First-principles data

According to optB88-vdW//rev-vdW-DF2, the reaction Rh(EtCp)(chd)* → Rh(cyclo[C(CHCH3)CHCHCHCH])(chd)* + H* on Rh(211) precovered with 7.9 O per nm² (1.78 nm² cell, chd: 1,3-cyclohexadiene) (remark: the same calculation in rev-vdW-DF2 missed its lab check on clean surfaces' barriers; the layer rearranges into a higher form than its reference, and a lower one may exist) has a transition-state energy relative to the gas-phase reactant of -0.61 eV.